Crystal & Space group & Case & Method & Remark & Result & experimental value \\
\hline
B1 cadmium oxide & - & under biaxial strain of +1.2% in the (001) plane & HSE06 & doubtful & calculated direct gap E_g,dir 2.166 eV & unstrained CdO (Fm-3m): smallest direct gap 2.28 eV \\
PtAl5 & P-3m1, No. 164 & - & PBEsol & - & volume per atom 16 Å³/atom & - \\
magnesium polonide (MgPo) & F-43m, No. 216 & - & OFR2 & - & hole effective mass m_h* harmonically averaged over directions 0.279 m0 & - \\
TbRu2B2 & I4/mmm, No. 139 & - & PBEsol & - & lattice parameter along the a axis 3.883 Å; c-axis lattice parameter 9.192 Å; D_calc 9.168 g/cm^3; ⟨d_NN⟩ 2.293 Å & - \\